DFT results

reaction C6H6* → cyclo[CCHCHCHCHCH]* + H* on Si-terminated tetragonal MoSi2(112) precovered with 16.9 Si per nm², periodic surface cell of 1.24 square nanometres / harmonic transition-state theory on optB88-vdW//rev-vdW-DF2 (remark: the same calculation in rev-vdW-DF2 missed its lab check on clean surfaces' barriers; the layer has a lower arrangement that the search missed; the surface itself rearranges; counts from the reactant's rearranged layer; the top may be too high, as its layer is in a higher form than the reactant's) / reactive sticking coefficient at 300 °C (log10) -9.9
bare Mo(110), reaction Hf(NMe2)4 → Hf(NMe2)3* + NMe2* (dissociative adsorption), 1.12 nm² cell / rev-vdW-DF2//r²SCAN+rVV10 (remark: not checked against measurements) / precursor-state adsorption energy before reaction (negative = bound) -3.24 eV / energy of the product relative to the separated reactants -3.37 eV
polar Pca2₁ phase of HfO2 with 12.5 cat.% Lu and 12.5 cat.% Nb, zero stress, single Hf24Lu4Nb4O64 SQS, homogeneous polarization switching via Pbcm, O ions crossing the cation planes / r²SCAN+rVV10 / mean distance moved by the anions relative to the cations 0.687 angstrom / average effective charge carried by an anion during switching -2.03 e
gas-phase reaction IrF6 → IrF5 + F / a collision-limit estimate on ωB97M-V//PBE0-D3(BJ) with Lindemann falloff (remark: not checked against measurements) / log10 of the upper limit to the rate constant in s⁻¹ at 300 °C in 100 Pa of N2 -7.4